Computed values

With r²SCAN+rVV10, we obtain for CdAlSbTe [Pmn2_1] a Debye mean of the sound speeds of 2.25 km/s, a highest sound speed in any direction of 4.13 km/s, a lowest sound speed in any direction of 1.53 km/s, an acoustic impedance of a polycrystal of 19.8 MRayl and a least lattice thermal conductivity at 300 K by Cahill's model of 0.43 W/(m K).
Calculations on Cd2BeO3 [Cmc2_1] with r2SCAN meta-GGA yield a Debye mean of the sound speeds of 2.87 km/s, a highest sound speed in any direction of 5.70 km/s, a lowest sound speed in any direction of 2.22 km/s, an acoustic impedance of a polycrystal of 35.5 MRayl and a least lattice thermal conductivity at 300 K by Cahill's model of 0.98 W/(m K).
With r²SCAN+U, we obtain for CrP2O7 [P2_1/c] a Debye mean of the sound speeds of 4.17 km/s, a highest sound speed in any direction of 8.01 km/s, a lowest sound speed in any direction of 2.50 km/s, an acoustic impedance of a polycrystal of 21.1 MRayl and a least lattice thermal conductivity at 300 K by Cahill's model of 1.24 W/(m K).